compound, space group, case, functional, remark, result
gaseous TiCl3(NSi2H6), -, name: trichloro(disilylamido)titanium, r2SCAN-D4//ωB97X-D3(BJ), not checked against measurements, vertical ionisation energy (VIE) 9.77 eV; vertical first electron affinity 1.50 eV; EA_adiab 2.18 eV; vertical detachment energy of the anion 2.56 eV
reaction Rh(acac)3* → Rh(CH3C(O)CHC(CH2)O)(acac)2* + H* on Rh(111) precovered with 7.6 H per nm², -, "1.57 nm² cell, acac: acetylacetonate", harmonic transition-state theory on rev-vdW-DF2, "this method missed its lab check on clean surfaces' barriers; may be too fast, as any rise to the separated fragments isn't counted", lg(k_fwd/s⁻¹) at 200 °C 8.0; lg(k_fwd/s⁻¹) at 300 °C 8.9; lg(k_fwd/s⁻¹) at 400 °C 9.5
Co, Fm-3m, "cleavage on the (111) plane, cut between atomic planes 2.00 Å apart", DFT-PBEsol, -, cleavage stress σ at an opening of 1.05 Å (unrelaxed) 26.6 GPa; cleavage stress σ at an opening of 1.4 Å (unrelaxed) 17.7 GPa; cleavage stress σ at an opening of 1.9 Å (unrelaxed) 8.98 GPa; cleavage stress σ at an opening of 2.6 Å (unrelaxed) 2.88 GPa; cleavage stress σ at an opening of 3.6 Å (unrelaxed) 0.35 GPa
gaseous ZnCl(OH2), -, name: aquachlorozinc, ωB97M-V//ωB97X-D3(BJ), not checked against measurements, adiabatic IP 6.71 eV